monoclinic ScTeBr in C2/m; HSE06+D3(BJ); frequency of the lowest Γ-point optical mode (negative values denote imaginary frequencies) 30.19 1/cm
Mn8BC3 in P422; DFT (LDA) (remark: doubtful: it includes the strain energy of another functional's geometry); formation energy per atom -0.09 eV per atom
monoclinic Al4YLa3S12 in Pm; rSCAN; theoretical VBM–CBM gap 2.55 eV
cubic In4AsP3 in Pm-3m, +2% strain along [110], no Poisson relaxation; PET-OMat-S (machine-learned potential); strain-induced change in total energy 2.792 meV atom⁻¹; axial stress under uniaxial loading (tensile positive) 1.943 GPa
orthorhombic Ag8TiHfMg2 in Immm; GAM; formation energy per atom 0.10 eV per atom
Mg2Cu3Sb in R-3m; DFT-PBEsol; average volume per atom 16.1 Å^3/atom
orthorhombic NiBaO2 in Cmcm, under +3.6% shear between [001] and [010]; TPSSh; theoretical VBM–CBM gap 1.79 eV
rhombohedral MoBaF6 in R-3m; PBEsol+U; magnetic moment 0.25 Bohr magnetons per atom